First-principles data

(100)-oriented LaPt3Sb surface (space group #107), 6.2 Å thick layer / DFT-r2SCAN / theoretical band gap 0.00 eV
(10-10)-oriented FNTh surface (space group #166), 3.4 Å thick layer / DFT-r2SCAN / electron affinity 3.43 eV